First-principles data

crystal & symmetry & system & method & enthalpy of formation [eV per atom] \\
\hline
ZrCuGe & Pnma & - & PBE & -0.60 \\
HgCr₂S₄ & Fd3̄m & - & r2SCAN+rVV10 & -0.86 \\
CaGa₂Te₂Br₂ & P3m1 & non-spin-polarized & r2SCAN+rVV10 & -1.21 \\
CsB₃Br₃ & Fm3̄m & - & PBE & -0.66 \\
K₃BS₃ & R3m & - & r2SCAN & -1.13 \\
Y₂OsTl & P4/mmm & - & r2SCAN & -0.36 \\
Cu₂BH₃S₄ & Cm & - & HSEsol & -0.36 \\
CuBS₂ & C222 & - & r2SCANh & -0.45 \\